DFT results

According to PBEsol+DMFT, NiMgAs (#216) (at the lattice parameters of NiZnAs) has a theoretical band gap of 0.00 eV. According to HSE12s, ZrVCu2Sn4 (#99) has a theoretical band gap of 0.00 eV. According to BEEF-vdW, Sc2CoGaGe (C2/m) has a theoretical band gap of 0.00 eV. At the DFT-HSE06 level, AgCuIn4 (#12) shows a theoretical band gap of 0.00 eV. According to WC, PbMgSeTe (#31) has a theoretical band gap of 1.14 eV. As measured, unstrained AgGaS2 (I-42d) has a band gap of 2.67 eV. According to HSEsol, AgGaS2 (R3m) (on the lattice of AgAlS2) has a theoretical band gap of 1.49 eV. According to SG4, Pb5SnSe6 (#164) (+3% strain applied along the [0001] axis) has a theoretical band gap of 0.00 eV. According to vdW-DF3-opt2, Ta4CdC2As (#187) has a theoretical band gap of 0.00 eV. In the lab, Rh (phase not stated) at ambient pressure shows a band gap of 0 eV (a metal, no gap). According to WC, Rh (#166) (under 4.5 GPa) has a theoretical band gap of 0.00 eV. According to rVV10, ZnNi5 (#65) has a theoretical band gap of 0.00 eV. According to r²SCANh, Ca2CdPBi (Cmc21) (-1.5% uniaxial strain along [100]) has a theoretical band gap of 0.92 eV. According to DFT-HSE06, γ-MnS (#186) (remark: not the ground state; doubtful) has a theoretical band gap of 1.91 eV.